{"formula": "SiCl adsorbed on Rh(100)", "xc": "rev-vdW-DF2", "shortest Si–Rh bond length between adsorbate and surface [Å]": 2.38, "intra-adsorbate Si–Cl bond length [Å]": 2.06}
{"formula": "SiH2CH3 adsorbed on Si-terminated MnP-type RhSi(011) (axes b < a < c) precovered with 10.1 F per nm²", "case": "1.58 nm² cell", "xc": "rev-vdW-DF2", "remark": "the surface itself rearranges; the layer rearranges into a lower form than its reference; an adsorbed state may be short-lived; the layer has a lower arrangement that the search missed; may include a further rebuilding of the surface", "shortest Si–Rh bond length between adsorbate and surface [Å]": 2.42, "minimum Si-Si bond length between adsorbate and surface [Å]": 2.90, "shortest H–Rh bond length between adsorbate and surface [Å]": 1.70, "intra-adsorbate C–H bond length [Å]": 1.10, "intra-adsorbate C–Si bond length [Å]": 1.86, "longest silicon-hydrogen bond length in the adsorbate [Å]": 1.69}